Simulation summary

Calculations on Li12Cu3SeBr14 (space group Cm) with PBEsol+D3(BJ) yield a calculated widest gap near the Fermi level of 1.994 eV and a calculated gap between filled and empty levels of 0.000 eV.